Simulation summary

r²SCAN+rVV10 gives a loss peak (mostly the Ga-H stretch of GaH bonded to three N) in the infrared difference spectrum (after less before, reacting groups only, field normal to the surface, 20 cm-1 line width) of the step H* + H* → H2(g) (at two neighbouring top atoms (Ga-H and Ga-H); with H on three top atoms in four) on H-covered GaN(0001) (1.0 nm² cell) (remark: the product may have lower forms) a harmonic vibrational wavenumber ν̃ of 1996 1/cm.

HSE06-D3(BJ) gives the band of the torsion of OH bonded to Si (mixed with the bend of SeH bonded to Hf; one mode per cell) at the reacting site after the step O-HfCl3* + H2Se → O-HfCl2(SeH)* + HCl (earlier: HfCl4 binds at O-H and loses Cl as HCl) on (101) surface of α-cristobalite SiO2 with 4.9 Q³ silanols/nm² (slab model with a cell area of 1.6 nm²) (remark: such values missed their lab check in r2SCAN+rVV10; the product may have lower forms; less sure, as it couples to atoms that were held) a harmonic vibrational wavenumber ν̃ of 584 1/cm.

r2SCAN meta-GGA predicts that the V_O-N_O complex in ferroelectric orthorhombic HfO2 (charge +3, at a 3-fold site of O, C1 symmetry, local vibrational mode: the only one, mainly a stretch of O-N) (remark: its lab check passed, but had no case like this; may lie within the host's longitudinal optical band) has an ω_harm of 830 1/cm, a localised-mode wavenumber in the harmonic approximation for ¹⁵N rather than ¹⁴N on the defect's N site of 816 1/cm and a harmonic LVM frequency with one ¹⁶O located 1.52 Å from the defect N replaced by ¹⁸O of 813 1/cm.

PBEsol at r²SCAN's lattice predicts that the Zn_Al-C_O complex in α-Al2O3 [R-3c] (charge +1, C1 symmetry, local vibrational mode: the only one) (remark: its lab check passed, but had no case like this; may lie within the host's longitudinal optical band) has an ω_harm of 905 1/cm.

GGA-PBEsol gives the band of the up-and-down vibration of H bonded to three Ru (mixed with the in-plane vibration of H bonded to three Ru; one mode per cell) at the reacting site before the step SiH3* → SiH2* + H* (earlier: SiH4 dissociates at its bond to H) on pristine Ru(0001) (slab model with a cell area of 1.0 nm²) (remark: such values missed their lab check in r2SCAN+rVV10; other bonds also changed, which the equation doesn't show) a harmonic vibrational wavenumber ν̃ of 1287 1/cm.

rev-vdW-DF2 predicts that the band of the Si-N stretch of NH2 bonded to Si (mixed with the motion of the slab's own bonds; 5 modes per cell) at the reacting site before the step N-H* + Hf(NEtMe)4 → N-Hf(NEtMe)3* + HNEtMe on β-Si3N4(0001) with 6.0 NH2 and 6.0 NH per nm² (1.5 nm² cell) (remark: such values missed their lab check in r2SCAN+rVV10) has an intensity-weighted centroid of the harmonic frequencies of 809 1/cm.

rev-vdW-DF2 gives the band of the Si-N stretch of NH2 bonded to Si (one mode per cell) at the reacting site after the step NH3(g) → NH2* + H* (at two bonded surface atoms (bare Si and bare Si)) on otherwise H-covered Si(110) (1.3 nm² cell) (remark: the product may have lower forms) a harmonic vibrational wavenumber ν̃ of 796 1/cm.

RPBE at r²SCAN's lattice predicts that a vanadium-for-Si substitution complexed with C on the Si site in 4H-SiC [P63mc] (4H polytype, charge -1, C1 symmetry, local vibrational mode: the highest of 5 found about its light atoms, mostly of atoms other than the defect's C, in a phonon gap) (remark: its lab check passed, but had no case like this; the defect has a further local mode, which wasn't calculated) has an ω_harm (96-site cell, 1 k-point) of 714 1/cm.

r²SCAN+rVV10 gives the band of the symmetric C-H stretch of CH3 bonded to N (one mode per cell) at the reacting site after the step SiMe3(NMe2) → SiMe3* + NMe2* on clean InAs(110) slab (slab model with a cell area of 1.6 nm²) (remark: the product may have lower forms) a harmonic vibrational wavenumber ν̃ of 2889 1/cm, a 0→1 transition wavenumber (Morse oscillator estimate) of 2757 1/cm and a harmonic freq. (deuterated, H → D) of 2078 1/cm.

PBEsol at r²SCAN's lattice predicts that the V_As-Be_Al complex in zinc-blende AlAs [F-43m] (charge -1, Cs symmetry, local vibrational mode: the highest of 3) has an ω_harm (64-site cell, 1 k-point) of 560 1/cm.

r²SCAN+rVV10 gives a loss peak (mostly the O-H stretch of weakly hydrogen-bonded OH bonded to Ga and In) in the infrared difference spectrum (after less before, reacting groups only, field normal to the surface, 20 cm-1 line width) of the step O-H* + O-SiH3* → (O)2SiH2* + H2 (earlier: SiH3(NiPr2) binds at O-H and loses NiPr2 as HNiPr2) on amorphous InGaZnO4 surface with 6.9 OH groups per nm² (slab model with a cell area of 1.2 nm²) (remark: such values missed their lab check in r2SCAN+rVV10; one small patch, and a learned potential made the glass; the product may have lower forms) a harmonic vibrational wavenumber ν̃ of 3673 1/cm.